Computed values

r2SCAN ΔSCF on r2SCAN+rVV10 geometries run on amorphous Al2O3 with 7.2 OH per nm², surface Al atom (bonded to 3 O, and to O of the adsorbate; 1.5 Å below the adsorbate-free surface's top heavy atom) beside intact adsorbed Ti(OiPr)4, coverage 0.45 per nm² (remark: its lab check passed, but had no case like this; one small patch, and a learned potential made the glass; the surface is metastable, as it has a lower form; a bond of the surface opens) finished: XPS chemical shift of Al 2p3/2 from the substrate component = 0.36 eV, initial-state contribution to the Al 2p3/2 core-level shift relative to the substrate peak = 0.23 eV, Al 2p3/2 core-level shift from the substrate line (final-state part only) = 0.13 eV
PBEsol on rescaled r2SCAN geometries run on Al2Cu (#140), unsupported 0.8-nm-thick nanosheet with (100) faces, made, 8 atomic layers, Al termination on both faces, as-cut d12 = 1.09 Å to the subsurface Al layer, ordered O overlayer on the top face, coverage 3.5 atoms nm⁻², T = 300 K, I ∥ [010] (remark: not checked against measurements; partly reconstructed from the ideal cut) finished: ballistic conductance per unit width = 5.62 G₀/nm, ballistic Landauer conductance per cross-sectional area G/A = 0.543 ×10¹⁵ S/m², ballistic conductance per unit area normalised by its bulk value = 0.569, CRTA conductivity divided by the bulk value at identical τ = 0.449, G_bal/G_bal,clean along the same crystal direction = 0.714
optB88-vdW on rev-vdW-DF2 geometries run on bare Au(111), ordered monolayer of the carboxylic acid C7HF5O2 (R-COOH → RCOO* + ½ H2, R = pentafluorophenyl), 3.43 molecules per nm², 2 per cell (remark: not checked against measurements; without the herringbone reconstruction) finished: ΔE_rxn per molecule (vs uncoated surface + gas, negative if favourable) = -0.35 eV
ωB97M-V/SMD//B3LYP-D4 with no outer waters run on aqueous conversion of [AsO2(C2O4)(OH)]²⁻ (distorted tetrahedral, singlet, ligand bound by 1 carboxyl O) to [As(C2O4)(OH)5]²⁻ (octahedral, singlet, ligand bound by 1 carboxyl O), balanced by liquid water; ligand, in any protonation state: oxalate (remark: not checked against measurements) finished: Gibbs energy change under standard-state conditions at 25 °C = 19.0 kJ/mol
RPBE run on Ru-site Mg at the coincidence interface of RuAl(110) on O-terminated α-quartz SiO2(0001), one solute per 1.26 nm² of interface, lattice-matched at 10:6 surface cells with a 0° twist, mismatch strain of 1.1% and -1% taken up by SiO2 (remark: the same calculation in r2SCAN missed its lab check; an idealized interface, with no sites tried inside the SiO2; the partner has distorted; the host has moments that may be an artifact; the interface was relaxed in a higher electronic state; the conductor would break within itself first; the fracture surfaces are metastable; the bare oxygen-rich face may have a lower form) finished: solute-induced change in the work of separation per solute atom in the Rice-Wang model, solute on the RuAl side after fracture (negative = embrittling) = 1.65 eV
ωB97M-V//ωB97X-D3(BJ) run on pre-reactive complex in the gas-phase reaction of MoI4 with HN(CH3)2 forming Mo(N(CH3)2)I3 and HI, triplet multiplicity (remark: not checked against measurements) finished: H(298 K) − ΣH(free reactants, 298 K) = -101.8 kJ/mol
DD-RSH-CAM run on ordered Mg0.125Zn0.875Se (#216), Pb dopant on a Zn site, atomically ordered alloy, substitution at the 4b Wyckoff site, 4 neighbouring Se atoms, average site–Se distance 2.47 Å finished: shortest Pb–Se bond length, q = +2 = 2.63 angstrom, displacement of Pb from the lattice site in charge state +2 = 0.04 angstrom, shortest Pb–Se bond length, q = +1 = 2.75 angstrom, displacement of Pb from the lattice site in charge state +1 = 0.02 angstrom, shortest Pb–Se bond length, q = 0 = 2.84 angstrom, displacement of Pb from the lattice site in charge state 0 = 0.15 angstrom
r2SCAN+rVV10 run on monolayer SnSSe on monolayer HfSe2, S-Sn-Se from the bottom, in AbC AbC stacking, site order bottom to top, uppercase = anion, coherently strained layers (remark: not checked against measurements) finished: zone-center VBM energy with the top-side vacuum level set to zero = -5.668 eV, layer 1 character of the valence-band maximum (bottom layer = 1) = 100 %, layer 2 character of the valence-band maximum (bottom layer = 1) = 0.00 %, E_CBM(M) − E_vac (top side) = -5.101 eV, layer-projected weight of the conduction band minimum (CBM) on layer 1 from the bottom = 14 %, layer-projected weight of the conduction band minimum (CBM) on layer 2 from the bottom = 86 %
r2SCAN-D4/SMD//B3LYP-D4 with no outer waters and a literature proton hydration energy run on dissociation of [Te(HPO4)(OH)5]⁻ into [Te(PO4)(OH)5]²⁻ and H⁺ in water, ligand, in any protonation state: phosphate (remark: the same calculation in ωB97M-V/SMD missed its lab check; the method's mean absolute error on like measurements is 4.0 log units) finished: dissociation constant (pKa, 25 °C) = 7.5
rev-vdW-DF2 run on atomic C on the Si-terminated C49-TiSi2(021) surface, axes a < c < b, 1.2 C atoms/nm², most stable site (remark: this method missed its lab check on pure metals; the real surface would probably be partly covered by its own adatoms) finished: energy of adsorption per C atom from CH4 gas, releasing 2 H2 to the gas phase (negative for an exothermic reaction) = 1.29 eV
optB88-vdW//rev-vdW-DF2 run on the reaction HCl* → Cl* + H* on Ru(0001) precovered with 6.9 Cl per nm², 1.02 nm² cell (remark: the same calculation in rev-vdW-DF2 missed its lab check on clean surfaces' barriers; an adsorbed state may be short-lived; the saddle is mainly another motion than the bond's breaking) finished: activation energy from the adsorbed reactant = 0.31 eV
LAK on r2SCAN geometries run on rutile GeO2 (P42/mnm) with W/(W+Ge) = 4.17% (1.5×10²¹ cm⁻³), neutral-dopant supercell, cell held at the pristine r2SCAN lattice, point symmetry mmm at the site, spin-orbit coupling omitted (remark: not checked against measurements; another form is close in energy, and other methods may prefer it) finished: conduction electron group velocity as a fraction of the undoped band's at the filling level for one electron per dopant atom, corrected for folding by the dopant superlattice = 0.93, retained spectral weight (unfolded conduction band, at the level for 1 electron/dopant) = 93 %, fraction of conduction-band weight on tungsten at the level one electron per dopant would fill to = 1.6 %, host CB weight on the substitution site before doping (at EF for one electron per dopant) = 2.4 %
ωB97M-V/SMD//B3LYP-D4 run on Si-Cl bond breaking on halogen-etched silicon with H2O as the attacking species (Si(SiH3)3-Cl cluster, aq.), with 1 more explicit water, in pure H2O, direct path bypassing any adduct (remark: this method missed its lab check; no saddle was found, so a constrained structure stands in for it) finished: Gibbs free energy of the transition state (Si–O formation, Si–Cl cleavage and H transfer) relative to the separated reactants at 25 °C = 84.3 kJ/mol
GGA-PBEsol run on Si(111) with 100% of its topmost atoms present as Si–H (one H each), band of the C-C stretch of CH3 bonded to C (mixed with the rock of CH3 bonded to C; the higher in wavenumber of 2 such; 3 modes per cell) at the reacting site after the step Si-H* + Hf(NEtMe)4 → Si-Hf(NEtMe)3* + HNEtMe, slab model with a cell area of 1.2 nm² (remark: not checked against measurements; the product may have lower forms) finished: out-of-plane IR intensity per cell = 1.2 km/mol
rev-vdW-DF2//r2SCAN+rVV10 run on bare ZrN(100) following fluorine adsorption, 7.2 × 10¹⁴ cm⁻² F added, in-plane supercell area: 0.84 nm2 finished: vacuum level relative to the Fermi level = 6.39 eV, change in work function from the unmodified surface = 3.66 eV
optB88-vdW//rev-vdW-DF2 run on the reaction Rh(MeCp)(chd)(g) + 3/2 O3(g) → Rh(s) + cyclo[C(CH2)CHCHCHCH](g) + C6H6(g) + 3/2 O2(g) + 3/2 H2O(g), chd: 1,3-cyclohexadiene (remark: this method missed its lab check, putting depositions too far uphill) finished: ZPE-uncorrected reaction energy (electronic energies only) = -4.67 eV, reaction Gibbs energy at 200 °C with all gaseous species at partial pressures of 1 bar = -6.60 eV, reaction Gibbs energy at 300 °C with all gaseous species at partial pressures of 1 bar = -6.99 eV, reaction Gibbs energy at 400 °C with all gaseous species at partial pressures of 1 bar = -7.37 eV
r2SCAN+rVV10//rev-vdW-DF2 run on the reaction Al(N(CH3)2)* → Al* + N(CH3)2* on Al/Rh-terminated RhAl(110) precovered with 5.9 P per nm², 1.01 nm² cell (remark: the same calculation in rev-vdW-DF2 missed its lab check on clean surfaces' barriers; the surface itself rearranges; the barrier may be too high, as the path starts above the reactants' lowest state) finished: activation energy from the adsorbed reactant = 1.38 eV, reverse activation barrier from the separately adsorbed products = 0.31 eV
HSE06-D3(BJ)//r2SCAN+rVV10 run on (111)-oriented germanium in which every top surface atom carries one H atom, etch step (*Ge)SiH(OH)2 + HF(g) → *GeH + SiHF(OH)2(g) (HF breaking the last Si-Ge back bond), lateral cell size: 1.25 nm² (remark: its k-points omit Γ, so the gap may be too wide) finished: calculated E_gap (thin slab, incl. surface states, before reaction) = 1.82 eV, slab valence band maximum (VBM) including surface states, relative to vacuum, before reaction = -5.21 eV, slab conduction band minimum (CBM) including surface states, relative to vacuum, before reaction = -3.40 eV, calculated energy gap Eg of the thin slab with its surface states at the transition state = 1.82 eV, calculated HOMO–LUMO gap of the thin slab after the step (including surface states, any gaseous product removed) = 1.82 eV, highest occupied orbital energy ε_HOMO of the slab relative to E_vac (post-step, any volatile product removed) = -4.88 eV
r2SCAN+rVV10 run on Ta_n (n = 6) on bare rutile-phase TiO2(110), minimum-energy configuration found, non-reacted with the surface (remark: this method missed its lab check; rests on an intact structure that is metastable against reacting with the surface; depends on the slab's thickness) finished: cluster binding energy per atom vs. separated adatoms on the surface (positive = bound) = 1.21 eV, adatom detachment energy (one atom, final state an isolated adatom) = 0.84 eV, ΔE per atom relative to bulk metal = 1.59 eV, average binding energy per atom of the supported cluster, free-atom reference (positive = bound) = 6.72 eV, ΔE of fission into supported clusters of size 4 and 2 = 0.62 eV, ΔE of fission into supported clusters of size 3 and 3 = 2.84 eV
DD-r2SCAN run on 4H-SiC, Mg-F pair (Mg_Si–F_C), ground-state configuration in each charge state (remark: not checked against measurements) finished: lowest diagonal component of the elastic dipole tensor in its principal axes, for charge state -1 and a Fermi level at the valence band edge (positive if it swells the crystal) = 0.3 eV, middle principal elastic dipole moment at charge -1, Fermi level at VBM (sign convention: positive expands the crystal) = 10.3 eV, highest principal component of the elastic dipole tensor, P_max (charge state -1, Fermi level at the valence band maximum, positive for expansion of the host) = 34.7 eV
HSE06 hybrid DFT run on cubic In2O3, Zn-Si pair (Zn_In–Si_In), charge +1, spin 1/2, on the In site with 6 O at a mean 2.19 Å and the In site with 6 O at a mean 2.19 Å, about C1 symmetry, nucleus: In with 5 O at 2.09 to 2.19 Å, 4.31 Å from the atom with the most spin (remark: a lower, rearranged state exists; the isotropic part lacks core polarization) finished: ¹¹⁵In isotropic hyperfine constant = -17.5 MHz, anisotropic ¹¹⁵In hyperfine interaction constant b (A∥ = a + 2b) = 0.31 MHz
PW6B95-D3(BJ)//ωB97X-D3(BJ) run on gas-phase conversion of ReCl5 to Re(SiH3)Cl4 via silylation by SiH4 with release of HCl (remark: not checked against measurements; strong spin-orbit coupling is left out) finished: enthalpy barrier at 298 K with respect to the free reactants on the triplet potential energy surface = 90.8 kJ/mol
r2SCAN with half a core hole run on amorphous indium gallium zinc oxide with an atomic ratio of In:Ga:Zn = 2:3:1, O atom (neighbours Ga at 1.84 Å (which has 4 O), Ga at 1.89 Å (5 O), Zn at 1.94 Å (4 O)), defect-free, melt-quenched sample 3, broadened by 1 eV, energy scale aligned to the experimental peak of ZnO (remark: such values missed their lab check; a learned potential made the glass) finished: onset energy of the oxygen K-edge NEXAFS spectrum at the 0.25 Mb level = 533.01 eV, centre of gravity of the oxygen K-edge X-ray absorption spectrum over 528–548 eV = 539.25 eV, energy of the 1st of 3 peaks in the oxygen K-edge X-ray absorption spectrum = 535.7 eV, energy of the 2nd of 3 maxima in the oxygen K-edge X-ray absorption spectrum = 540.4 eV, O K-edge absorption peak energy (3rd of 3 peaks) = 546.2 eV
r2SCAN on HSE06 geometries run on A-La2O3, Sr-F pair (Sr_La–F_O), charge +1, spin 1/2, on the O site with 6 La at a mean 2.73 Å, about C1 symmetry, nucleus: F with 5 La at 2.79 to 2.83 Å, 1 Sr at 2.82 Å and 6 O at 3.05 to 3.18 Å, part of the defect, 3.98 Å from the atom with the most spin (remark: a lower, rearranged state exists; in a test radical the isotropic part was over 25% off the all-electron value) finished: a_iso(¹⁹F) = -0.57 MHz, anisotropic ¹⁹F hyperfine constant b (A∥ = a + 2b) = 0.67 MHz
HSE06 on r2SCAN+rVV10 geometries run on Al/H co-substituted tetragonal ZrO2 of space group P42/nmc, with Al on 6.25% of cation sites and H on 3.12% of anion sites, fully relaxed, single Zr30Al2O62H2 SQS (remark: not checked against measurements) finished: highest occupied state relative to that of the ferroelectric Pca2_1 phase (anion alignment) = 0.01 eV, CBM position referenced to the CBM of the polar Pca21 phase, using anion alignment = 0.28 eV
HISS run on N_O with added F near the a-SiO2/a-InGaZnO4 interface, 3.0 angstroms inside the InGaZnO4 (amorphous) from interface 1 (remark: one site in one model; includes a wider rearrangement of the stack; an unsure charge correction; its depth differs with its charge; not checked against measurements) finished: detachment energy of fluorine as a free atom, with the charge state staying at +6 = 3.37 eV, detachment energy of fluorine as a free atom, with the charge state staying at +5 = 0.47 eV, detachment energy of fluorine as a free atom, with the charge state staying at +4 = 4.80 eV, detachment energy of fluorine as a free atom, with the charge state staying at +3 = 4.10 eV, detachment energy of fluorine as a free atom, with the charge state staying at +2 = 4.84 eV, detachment energy of fluorine as a free atom when the Fermi level lies at the valence band edge of amorphous InGaZnO4 = 1.16 eV
optB88-vdW//rev-vdW-DF2 run on Co(CO)3(NO)(ads) on (Co,Si)-terminated CoSi(100) (Si precoverage = 13.7 atoms/nm²), periodic surface cell of 1.17 square nanometres (remark: the same calculation in rev-vdW-DF2 missed its lab check on clean surfaces; an adsorbed state may be short-lived; a pose with a barely broken bond is lower; it may split as it lands; the clean surface was searched harder than the layer) finished: coverage-induced change in adsorption energy from the clean surface (positive if weaker) = 0.09 eV
rev-vdW-DF2 run on amorphous HfO2 with 6.7 OH/nm², band of the Hf-Cl stretch of Cl bonded to Hf (mixed with the antisymmetric Hf-O stretch of OH bonded to two Hf; 2 modes per cell) at the reacting site before the step O-HfCl3* + H2O → O-HfCl2(OH)* + HCl (earlier: HfCl4 binds at O-H and loses Cl as HCl), slab model with a cell area of 1.2 nm² (remark: such values missed their lab check in r2SCAN+rVV10; one small patch, and a learned potential made the glass; less sure, as it couples to atoms that were held) finished: intensity-weighted mean harmonic frequency = 363 1/cm
LAK ΔSCF on r2SCAN geometries run on amorphous In-Zn oxide (In:Zn = 1:3), O atom (of those within 4 Å) whose 1s level changes most at an O vacancy (charge +2) (remark: not checked against measurements; a learned potential made the glass; some sites include a lasting rearrangement of the glass) finished: 1σ scatter in ΔEB(O 1s) over 34 sites = 0.38 eV
GGA-PBEsol run on β-Si3N4(0001) covered with NH2 (6.0 nm⁻²) and NH (6.0 nm⁻²), band of the free N-H stretch of hydrogen-bonded NH2 bonded to Si (the higher in wavenumber of 2 such; one mode per cell) at the reacting site before the step N-H* + N-Hf(NH2)3* → (N)2Hf(NH2)2* + NH3 (earlier: HfCl4 binds at N-H and loses Cl as HCl, then NH3 replaces the grafted group's Cl with NH2, releasing HCl (three times)), slab model with a cell area of 1.5 nm² (remark: not checked against measurements) finished: out-of-plane IR intensity per cell = 0.3 km/mol
RPBE//rev-vdW-DF2 run on the reaction Mo(C6H6)(CO)3* + O* → Mo(cyclo[CCHCHCHCHCH])(CO)3* + OH* on Mo(110) precovered with 9.1 O per nm², 1.75 nm² cell (remark: the barrier may be far too high, as the path may not begin at the reactant's lowest pose; the clean surface's cell may differ in width; it binds differently on the clean surface) finished: TS energy shift, covered minus clean surface, gas-referenced = 2.17 eV
scalar-relativistic r2SCAN run on isolated neutral Ta–Hg atom pair, lowest-energy spin-unrestricted solution found finished: S² expectation value at an internuclear distance of 1.6 Å = 8.76, S² expectation value at an internuclear distance of 1.8 Å = 8.76, S² expectation value at an internuclear distance of 2 Å = 8.76, S² expectation value at an internuclear distance of 2.2 Å = 8.76, S² expectation value at an internuclear distance of 2.4 Å = 8.76, S² expectation value at an internuclear distance of 2.6 Å = 8.76